First-principles data

Task: estimate the r2SCAN result for Sr2Mg4InGe3 (P-4m2).
Answer: cell volume per atom 24.3 Å³/atom

Task: estimate the r2SCAN+U result for TlNpSn2I8 (P2/m, monoclinic).
Answer: cell volume per atom 45.4 Å³/atom

Q: What does r2SCAN give for VP3 (Imm2, orthorhombic)?
A: The cell volume per atom is 14.2 Å³/atom.

Q: What does r2SCAN give for LaSnF7 (P2_1, monoclinic)?
A: The cell volume per atom is 16.8 Å³/atom.

Task: estimate the r2SCAN result for Li2CaHgCl6 (R3, rhombohedral).
Answer: cell volume per atom 22.8 Å³/atom

Task: estimate the r2SCAN+rVV10 result for Ag(O2)F (P21).
Answer: cell volume per atom 13.4 Å³/atom

Q: What does r2SCAN give for Nb5GaP2 (I4/mcm, tetragonal)?
A: The cell volume per atom is 16.0 Å³/atom.

Task: estimate the r2SCAN result for CaYbNi4Ge2 (P-6m2, hexagonal).
Answer: cell volume per atom 17.0 Å³/atom

Q: What does r2SCAN give for Na2EuSiO4 (I-42m, tetragonal)?
A: The cell volume per atom is 13.0 Å³/atom.

Task: estimate the r2SCAN+rVV10 result for Na2CeGeSe4 (P2/m, monoclinic).
Answer: cell volume per atom 25.0 Å³/atom

Q: What does r2SCAN give for Na4SeO5 (I4, tetragonal)?
A: The cell volume per atom is 12.2 Å³/atom.

Task: estimate the r2SCAN result for Li4SrCaSi2O8 (Pbcm, orthorhombic).
Answer: cell volume per atom 10.8 Å³/atom